- Zr4SSe7, two-dimensional crystal, biaxial strain ε_∥ = +3%: r²SCAN ionization energy 6.3 eV
- CdZnTe2 (space group P-4m2, No. 115), under uniaxial strain of -1.5% in the [100] direction, other dimensions fixed: HSE06@PBE calculated band gap E_g 1.7 eV
- V2SSe3 (space group P3m1, No. 156), using the Nb2SSe3 cell parameters: PBE+D3(BJ) net magnetization 0.3 μ_B/atom
- AlGaAsP (space group Pmm2), +2.4% biaxial strain in the (010) plane: BLYP (remark: doubtful) average electron effective mass 0.13 m0
- Ir2Ag2AlAs (space group P4mm, No. 99): GGA-PBEsol a-axis lattice constant 4.009 Å, lattice parameter c 6.189 Å, D_calc 11.72 g/cc, ⟨d_NN⟩ 2.494 Å
- α-quartz SiO2 (space group P3121), -2.4% biaxial strain in the (0001) plane: Tersoff (force field) total energy per atom referenced to zero strain 5.376 meV atom⁻¹, ⟨σ_∥⟩ (tension positive) -2.616 GPa
- Ge3Si3N8 (space group C2, No. 5): MACE-MPA-0 (machine-learned potential) lowest ω_opt(Γ) (< 0 if imaginary) 173.6 cm-1
- NbSe2, two-dimensional crystal, biaxial strain ε_∥ = -1.2%: GGA-PBE lowest ω_opt(Γ) (< 0 if imaginary) 126.5 cm-1